Computed values

DFT (PBEsol) gives Na2ScSbS4 in P2/m (remark: without LO-TO splitting) a top optical phonon of 298 cm⁻¹.

PET-OMat-S (machine-learned potential) predicts that Zr2IrCo3 in R-3m (remark: without LO-TO splitting) has a top optical phonon of 291 cm⁻¹.

hybrid DFT (HSE06) predicts that NbMoPtAl5 in Pmm2 (remark: without LO-TO splitting) has a top optical phonon of 391 cm⁻¹.

r²SCAN+D3(BJ) predicts that C16H6S6 in C2/c (at 6 GPa) (remark: without LO-TO splitting) has a top optical phonon of 3294 cm⁻¹.

MACE-MPA-0 (machine-learned potential) predicts that LiAgIn2Se4 in I-4 (remark: without LO-TO splitting) has a top optical phonon of 309 cm⁻¹.

SevenNet-0 (machine-learned potential) predicts that Co7Cu in Fm-3m (remark: without LO-TO splitting) has a top optical phonon of 249 cm⁻¹.

PET-OMAD-S (machine-learned potential) predicts that Hf3Zr3PdSb2 in P-62m (remark: without LO-TO splitting) has a top optical phonon of 196 cm⁻¹.

hybrid DFT (HSE06) gives CoMoAs2 in P63/mmc (remark: without LO-TO splitting) a top optical phonon of 295 cm⁻¹.

MEAM (force field) gives Co3Pd5 in P4/mmm (remark: without LO-TO splitting) a top optical phonon of 322 cm⁻¹.

PET-OMat-S (machine-learned potential) predicts that WTiIr2O8 in Cmm2 (remark: without LO-TO splitting) has a top optical phonon of 785 cm⁻¹.

PET-OMAD-S (machine-learned potential) gives SnPd3Te2Se6 in P1 (remark: without LO-TO splitting) a top optical phonon of 212 cm⁻¹.

DFT (PBEsol) gives MgGa6Al in P4/mmm (remark: without LO-TO splitting) a top optical phonon of 238 cm⁻¹.

SevenNet-0 (machine-learned potential) gives SrNiPdGe in P-6m2 (remark: without LO-TO splitting) a top optical phonon of 219 cm⁻¹.

rVV10 predicts that C2H2N2S in Pnma (at 8 GPa) (remark: without LO-TO splitting) has a top optical phonon of 3460 cm⁻¹.

PET-OMAD-S (machine-learned potential) gives Cu4Cd3PbBi4 in P-43m (remark: without LO-TO splitting) a top optical phonon of 142 cm⁻¹.

MACE-MPA-0 (machine-learned potential) predicts that AgYS2O8 in C2/m (remark: doubtful: it relaxed to a cell whose proportions differ from the given one's by over 8%; without LO-TO splitting) has a top optical phonon of 1143 cm⁻¹.

DFT (PBEsol) predicts that Ni4Ru5Cu in P4/mmm (remark: without LO-TO splitting) has a top optical phonon of 259 cm⁻¹.

PET-OMat-S (machine-learned potential) predicts that WTiSiC3 in P3m1 (remark: without LO-TO splitting) has a top optical phonon of 758 cm⁻¹.

DFT (r2SCAN) gives In3GaO in Pm-3m (remark: without LO-TO splitting) a top optical phonon of 143 cm⁻¹.

MACE-MPA-0+D3(BJ) (machine-learned potential) gives Ca3SiN3 in R-3 (remark: without LO-TO splitting) a top optical phonon of 681 cm⁻¹.

Stillinger-Weber (force field) predicts that Cd8SeTe7 in R3m (remark: without LO-TO splitting) has a top optical phonon of 232 cm⁻¹.

optPBE-vdW predicts that LaVS4 in I41/a (remark: without LO-TO splitting) has a top optical phonon of 455 cm⁻¹.

MACE-MPA-0 (machine-learned potential) gives Ta5Al in Cmmm (remark: without LO-TO splitting) a top optical phonon of 261 cm⁻¹.

rVV10 gives C6H16Cu2N2O12 in P-1 (at 1.5 GPa) (remark: without LO-TO splitting) a top optical phonon of 3380 cm⁻¹.